Computed values

1. C4H12Cl2CoN20 (space group P4nc), at 4 gigapascals: vdW-DF (remark: doubtful) hole effective mass (harmonic mean over directions) 1.301 mₑ